DFT results

PBEsol ΔSCF on r2SCAN+rVV10 geometries predicts that a surface Zr atom (bonded to 6 O, and to Cl of the adsorbate; 1.5 Å below the adsorbate-free surface's top heavy atom; one of 2 alike) beside reacted PCl3 (split into ClP (on O) and 2 × Cl (on Zr)) on surface-hydroxylated m-ZrO2(-111) (4.5 OH_br/nm²) (θ = 0.75 nm⁻²) (remark: its lab check passed, but had no case like this; other products may be lower; less sure for a transition metal in a compound) has a Zr 3d5/2 binding energy shift relative to the substrate peak of 0.16 eV.